First-principles data

Formula & Symmetry & System & Method & Calculated minimum direct energy gap [eV] \\
\hline
ZnGa$_4$As$_4$S(11$\bar{2}$0) surface & R3m & 6.0 Å thick film & r²SCAN+D3(BJ)-ATM & 0.817 \\
BiAlO$_3$(001) surface & Pcca & 4.9 Å thick film & HISS+SOC & 3.631 \\
ordered Ge$_{0.75}$Si$_{0.25}$(010) surface & Pmm2 & H-terminated 13.0 Å slab & r²SCAN+D3(BJ) & 0.742 \\
Ca$_4$BiTe$_2$Br(100) surface & I4/mmm & 12.5 Å thick film & HSE06 & 1.969 \\
Ga3N2P & P31m & (10-10) surface, 5.1 Å film & HSE06 & 2.137 \\
MgPb2S3 & P-3m1 & - & HSE06 & 1.383 \\
Ga4BAs3Sb2 & R3m & (11-20) surface, 8.0 Å film & HISS & 1.572 \\
perovskite ZnGeO$_3$(001) surface & Pnma & 7.5 Å thick film & HSE06 & 3.176 \\